| crystal | system | method | remark | result |
|---|---|---|---|---|
| aqueous cleavage of the Si-O bond of Si(OSiH3)2(O⁻)-OSiH3 (a cluster model of SiO2 in an alkali) by HF with H3O⁺ | 3 further explicit waters, etchant at 1 mol/L, its parts already together, associative path | ωB97M-V/SMD//B3LYP-D4 | this method missed its lab check; in ωB97M-V/SMD it lies below a neighboring minimum, so is no barrier from that side | ΔG‡(TS2, H transfer) measured from the separated reactants at 25 °C -51.7 kJ/mol; Gibbs free energy change from the isolated reactants to transition state 3 (silicon–oxygen bond scission) at 25 °C -50.1 kJ/mol |
| Ge-Si bond breaking by acid hydrolysis (H3O⁺, aqueous) in the Ge(OH)3-SiH3 cluster model of SiGe | 3 further explicit waters, etchant at 1 mol/L, dissociative path | r²SCAN-D4/SMD//B3LYP-D4 | this method missed its lab check; no saddle was found, so a constrained structure stands in for it; probably too high, as the hydronium must stay beside the bond | free energy of the second transition state (Ge–O bond formation and hydrogen transfer) with respect to the isolated reactants at 25 °C 172.1 kJ/mol |
| the aqueous cleavage of the Si-Cl bond of SiH(SiH3)2-Cl (a cluster model of silicon after a halogen's etch) by HF | 3 further explicit waters, etchant at 1 mol/L, associative path | ωB97M-V/C-PCM//B3LYP-D4 | this method missed its lab check; in ωB97M-V/SMD it lies below a neighboring minimum, so is no barrier from that side | ΔG‡(TS2, H transfer) measured from the separated reactants at 25 °C 7.4 kJ/mol |
| the aqueous oxidation of the Si-H bond of Si(OSiH3)(SiH3)2-H (a cluster model of silicon's native oxide) by H2O2 with NH3 | 3 further explicit waters, etchant at 1 mol/L, its parts already together, multistep oxidation | ωB97M-V/C-PCM//B3LYP-D4 | this method missed its lab check; probably too high, as this functional overestimates saddles with a long O-O bond | Gibbs free energy of TS2 (H–O formation, Si–H and O–O cleavage, H transfer) relative to the separated reactants at 25 °C 83.8 kJ/mol |
| reaction Si(OH)F2-OSiH3 + HF + H3PO4 (aq, Si-O cleavage, SiO2 cluster model) | 3 further explicit waters, etchant at 1 mol/L, its parts already together, associative path | PBE0-D3(BJ)/SMD//B3LYP-D4 | this method missed its lab check | ΔG‡(TS2, H transfer) measured from the separated reactants at 25 °C 38.5 kJ/mol; G(INT2, adduct) − G(separated reactants) at 25 °C 38.5 kJ/mol |
| aqueous In-O scission with the HF/H3O⁺ pair as the etchant (In(OH)F(H2O)-OIn(OH)2(H2O) cluster for In2O3) | 3 further explicit waters, etchant at 1 mol/L, its parts already together, a path on which the metal first binds the new group | ωB97M-V/SMD//B3LYP-D4 | this method missed its lab check; a structure keeps a stray imaginary mode; includes the metal's uptake of water; the metal may hold too few waters; forms with a further bridge, which can be much lower, were left out | free energy of the second transition state with respect to the isolated reactants, In–O bond making and In–O bond breaking, 25 °C -107.3 kJ/mol |
| acetic acid-assisted hydrolysis of the Si-N bond of Si(OH)3-N(SiH3)2 (a cluster model of silicon nitride) in aqueous solution | 3 further explicit waters, etchant at 1 mol/L, associative path | PBE0-D3(BJ)/SMD//B3LYP-D4 | this method missed its lab check; in ωB97M-V/SMD it lies below a neighboring minimum, so is no barrier from that side | free-energy change from the separated reactants to the second transition state (Si–N bond scission accompanied by hydrogen transfer) at 25 °C 46.0 kJ/mol |
| oxalic-acid-induced cleavage of the Zn-O bond in the Zn(OH)(H2O)2-OZn(OH)(H2O)2 cluster model of an In, Ga, Zn or Sn oxide (e.g. IGZO or ITO), in aqueous solution | 3 further explicit waters, etchant at 1 mol/L, a path on which the metal first binds the new group | PBE0-D3(BJ)/SMD//B3LYP-D4 | this method missed its lab check; no saddle was found, so a constrained structure stands in for it; includes the metal's uptake of water; the metal may hold too few waters; forms with a further bridge, which can be much lower, were left out | ΔG‡(TS2) with respect to the separated reactants for Zn–O bond formation at 25 °C -77.7 kJ/mol |
| oxalic-acid wet-etch step cleaving the Mo-O bond of MoO2(OH)-OMoO2OH, a cluster representing MoO3, in water | 3 further explicit waters, etchant at 1 mol/L, a path on which the metal first binds the new group | PBE0-D3(BJ)/SMD//B3LYP-D4 | this method missed its lab check; no saddle was found, so a constrained structure stands in for it; includes the metal's uptake of water; the metal may hold too few waters; forms with a further bridge, which can be much lower, were left out | ΔG‡(TS2) with respect to the separated reactants for Mo–O bond formation at 25 °C 33.7 kJ/mol |
| Si–Si bond scission in SiH3-SiH3 (Si cluster model) by aqueous HF2⁻ | 2 further explicit waters, etchant at 1 mol/L, associative path | ωB97M-V/C-PCM//B3LYP-D4 | this method missed its lab check; no saddle was found, so a constrained structure stands in for it | relative Gibbs energy of TS2 (Si-Si cleavage, 25 °C, separated reactants = 0) 86.6 kJ/mol |
| the aqueous cleavage of the Si-O bond of Si(CH3)2(OH)-OSiH3 (a cluster model of a low-k organosilicate) by HF2⁻ with NH4⁺ | 3 further explicit waters, etchant at 1 mol/L, its parts already together, associative path | LC-ωPBE-D3(BJ)/SMD//B3LYP-D4 | this method missed its lab check; in ωB97M-V/SMD it lies below a neighboring minimum, so is no barrier from that side | free-energy change from the separated reactants to the second transition state (Si–O bond scission accompanied by hydrogen transfer) at 25 °C 68.6 kJ/mol |
| wet-chemical oxidation of the Ge-Ge bond in the germanium model cluster GeH(GeH3)(OH)-GeH3 by aqueous H2O2 containing HCl | 3 further explicit waters, etchant at 1 mol/L, its parts already together, multistep oxidation | r²SCAN-D4/SMD//B3LYP-D4 | this method missed its lab check; in ωB97M-V/SMD it lies below a neighboring minimum, so is no barrier from that side | ΔG‡(TS2, H transfer) measured from the separated reactants at 25 °C 25.1 kJ/mol |
| Ge–N bond scission by HF(aq) in the GeF3-NHGe(OH)3 cluster model of an oxidized Ge nitride surface | 3 further explicit waters, etchant at 1 mol/L, associative path | r²SCAN-D4/SMD//B3LYP-D4 | this method missed its lab check; in ωB97M-V/SMD it lies below a neighboring minimum, so is no barrier from that side | ΔG‡(TS2, H transfer) measured from the separated reactants at 25 °C -9.5 kJ/mol; ΔG(TS3, 2 H transfers) vs. separated reactants at 25 °C -10.9 kJ/mol |
| F⁻ attack on a SiH2(GeH3)-GeH3 cluster representing SiGe with Si–Ge bond rupture in aqueous medium | 2 further explicit waters, etchant at 1 mol/L, associative path | ωB97M-V/C-PCM//B3LYP-D4 | this method missed its lab check; no saddle was found, so a constrained structure stands in for it; in ωB97M-V/SMD it lies below a neighboring minimum, so is no barrier from that side | ΔG_TS2 relative to the free reactants (Si-Ge breaking, T = 25 °C) 46.2 kJ/mol |
| In-P bond breaking by acid hydrolysis (H3O⁺, aqueous) in the In(OH)2(H2O)-PH2 cluster model of InP | 6 further explicit waters, etchant at 1 mol/L, hydrolysis | LC-ωPBE-D3(BJ)/SMD//B3LYP-D4 | this method missed its lab check; no saddle was found, so a constrained structure stands in for it; includes the metal's uptake of water; the metal may hold too few waters | ΔG_TS2 relative to the free reactants (In-P breaking, T = 25 °C) -12.7 kJ/mol |
| hydrolysis of B-N in B(NH2)2-NHB(NH2)2 (boron nitride cluster model) in aqueous solution | 3 further explicit waters, in pure water, associative path | PBE0-D3(BJ)/SMD//B3LYP-D4 | this method missed its lab check; in ωB97M-V/SMD it lies below a neighboring minimum, so is no barrier from that side | ΔG‡(TS2, H transfer) measured from the separated reactants at 25 °C 34.8 kJ/mol; Gibbs free energy of TS3 (H transfer) relative to the separated reactants at 25 °C 33.1 kJ/mol |
| reaction Si(OSiH3)2(OH)-OH + HF + H3PO4 (aq, Si-O cleavage, SiO2 cluster model) | 3 further explicit waters, etchant at 1 mol/L, its parts already together, associative path | PBE0-D3(BJ)/SMD//B3LYP-D4 | this method missed its lab check; in ωB97M-V/SMD it lies below a neighboring minimum, so is no barrier from that side | ΔG‡(TS2, H transfer) measured from the separated reactants at 25 °C 28.6 kJ/mol |
| the aqueous cleavage of the Si-O bond of Si(OH)2F-OH by HF2⁻ with NH4⁺ | 3 further explicit waters, etchant at 1 mol/L, its parts already together, associative path | r²SCAN-D4/SMD//B3LYP-D4 | this method missed its lab check; in ωB97M-V/SMD it lies below a neighboring minimum, so is no barrier from that side | ΔG‡(TS2, H transfer) measured from the separated reactants at 25 °C 2.5 kJ/mol |
| Si–Ge bond cleavage in Si(GeH3)(OH)2-GeH3 (a cluster model of SiGe) by OH⁻ in aqueous solution | 4 further explicit waters, etchant at 1 mol/L, associative path | LC-ωPBE-D3(BJ)/SMD//B3LYP-D4 | this method missed its lab check; in ωB97M-V/SMD it lies below a neighboring minimum, so is no barrier from that side | ΔG_TS2 relative to the free reactants (Si-Ge breaking, T = 25 °C) 21.2 kJ/mol |
| breaking of the Si-O bond in a cluster model of SiO2, Si(OH)2F-OSi(OH)3, on reaction with HF in the aqueous phase | 1 further explicit water, etchant at 1 mol/L, associative path | DLPNO-CCSD(T)/CBS//B3LYP-D4 plus ωB97M-V/SMD solvation | this method missed its lab check; in ωB97M-V/SMD it lies below a neighboring minimum, so is no barrier from that side | ΔG‡(TS2, H transfer) measured from the separated reactants at 25 °C 34.6 kJ/mol |
| wet chemical oxidation of the Zn-S bond in ZnS (cluster model Zn(OH)(H2O)2-SH) by aqueous Br2 | 3 further explicit waters, etchant at 1 mol/L, multistep oxidation | LC-ωPBE-D3(BJ)/SMD//B3LYP-D4 | this method missed its lab check; in ωB97M-V/SMD it lies below a neighboring minimum, so is no barrier from that side; includes the metal's uptake of water; the metal may hold too few waters | Gibbs free energy of TS2 (Br–Br cleavage with 2 H transfers) relative to the separated reactants at 25 °C -24.2 kJ/mol |
| scission of the Si-N bond of Si(OH)3-NHSiF3 (a Si3N4 model cluster) by OH⁻ in aqueous solution | 3 further explicit waters, etchant at 1 mol/L, associative path | r²SCAN-D4/SMD//B3LYP-D4 | this method missed its lab check; no saddle was found, so a constrained structure stands in for it | ΔG_TS2 relative to the free reactants (Si-N breaking, T = 25 °C) 34.7 kJ/mol |
| aqueous Ge–O cleavage reaction between F⁻ and Ge(OH)F2-OSiH3 (a molecular model of the oxide of SiGe) | 3 further explicit waters, etchant at 1 mol/L, associative path | r²SCAN-D4/SMD//B3LYP-D4 | this method missed its lab check; in ωB97M-V/SMD it lies below a neighboring minimum, so is no barrier from that side | ΔG‡(TS2, H transfer) measured from the separated reactants at 25 °C -26.2 kJ/mol; Gibbs free energy of the fourth transition state (H transfer) relative to the separated reactants at 25 °C -27.8 kJ/mol |
| wet chemical oxidation of the Ge-Si bond in SiGe (cluster model Ge(SiH3)(OH)F-SiH3) by aqueous H2O2 | 3 further explicit waters, etchant at 1 mol/L, multistep oxidation | ωB97M-V/SMD//B3LYP-D4 | this method missed its lab check; in ωB97M-V/SMD it lies below a neighboring minimum, so is no barrier from that side | ΔG_TS2 (Ge-Si breaking + 2 H transfers, T = 25 °C, relative to the free reactants) 62.0 kJ/mol |
| aqueous cleavage of the Si-Si bond of Si(OH)2-Si on an edge of a ten-atom cage cut from silicon and capped with H, as on a (100) face (a cluster model of silicon) by acid hydrolysis with H3O⁺ | 3 further explicit waters, etchant at 1 mol/L, direct path with no adduct | ωB97M-V/SMD//B3LYP-D4 | this method missed its lab check; in ωB97M-V/SMD it lies below a neighboring minimum, so is no barrier from that side; probably too high, as the hydronium must stay beside the bond | free energy of the second transition state (2 hydrogen transfers) with respect to the isolated reactants at 25 °C 110.9 kJ/mol |
| breaking of the Zr-O bond by HCl(aq) in zirconium silicate modeled as the cluster Zr(OH)3-OSi(OH)3 | 3 further explicit waters, etchant at 1 mol/L, its parts already together, a path on which the metal first binds the new group | ωB97M-V/SMD//B3LYP-D4 | this method missed its lab check; includes the metal's uptake of water; the metal may hold too few waters; forms with a further bridge, which can be much lower, were left out | free energy of the second transition state (2 hydrogen transfers) with respect to the isolated reactants at 25 °C -37.1 kJ/mol |
| breaking of the Si-O bond in a cluster model of SiO2, Si(OH)3-OSi(OH)3, on reaction with H3PO4 in the aqueous phase | no further explicit waters, etchant at 1 mol/L, associative path | PBE0-D3(BJ)/SMD//B3LYP-D4 | this method missed its lab check; the vibrations don't confirm a saddle | ΔG_TS2 relative to the free reactants (Si-O breaking, T = 25 °C) 67.8 kJ/mol |
| aqueous-phase hydrolysis of the Si-N linkage by water in the Si(NH2)3-N(CH3)SiH3 cluster representing SiCN | 3 further explicit waters, in pure water, associative path | ωB97M-V/C-PCM//B3LYP-D4 | this method missed its lab check | ΔG‡(TS2, H transfer) measured from the separated reactants at 25 °C 35.5 kJ/mol; G(INT2, adduct) − G(separated reactants) at 25 °C 11.4 kJ/mol; Gibbs free energy of TS3 (Si-O bond formation) relative to the separated reactants at 25 °C 63.3 kJ/mol |
| splitting of the Si–Si linkage in SiH(SiH3)(OH)-SiH3 (a molecular model of silicon) by the combined action of HF and H3O⁺ in water | 3 further explicit waters, etchant at 1 mol/L, its parts already together, associative path | DLPNO-CCSD(T)/CBS//B3LYP-D4 plus ωB97M-V/SMD solvation | this method missed its lab check; in ωB97M-V/SMD it lies below a neighboring minimum, so is no barrier from that side | ΔG‡(TS2, H transfer) measured from the separated reactants at 25 °C 66.6 kJ/mol |
| aqueous cleavage of the Si-Ge bond of SiH-Ge at a corner of a ten-atom cage cut from silicon and capped with H, as on a (111) face, with Si elsewhere (a cluster model of SiGe) by HF | 3 further explicit waters, etchant at 1 mol/L, associative path | ωB97M-V/SMD//B3LYP-D4 | this method missed its lab check; no saddle was found, so a constrained structure stands in for it | ΔG_TS2 relative to the free reactants (Si-Ge breaking, T = 25 °C) 111.9 kJ/mol |
| Si–Ge bond cleavage in SiH3-GeH3 (a cluster model of SiGe) by NH2O⁻ in aqueous solution | 3 further explicit waters, etchant at 1 mol/L, associative path | PBE0-D3(BJ)/SMD//B3LYP-D4 | this method missed its lab check; no saddle was found, so a constrained structure stands in for it | ΔG_TS2 relative to the free reactants (Si-Ge breaking, T = 25 °C) 25.7 kJ/mol |
| the aqueous oxidation of the Si-Si bond of SiF3-SiH3 (a cluster model of silicon) by H2O2 with F⁻ | 3 further explicit waters, etchant at 1 mol/L, its parts already together, multistep oxidation | LC-ωPBE-D3(BJ)/SMD//B3LYP-D4 | this method missed its lab check; in ωB97M-V/SMD it lies below a neighboring minimum, so is no barrier from that side | ΔG(TS2) vs. separated reactants (Si–O formation, 2 H transfers, 25 °C) 21.5 kJ/mol |